- MeSO3H adsorbed on Co(0001), with a full layer of H in fcc hollows, molecular adsorption, coverage 1.19 nm⁻²: r2SCAN+rVV10 nearest nonbonded approach of adsorbate H to surface Co 2.68 angstrom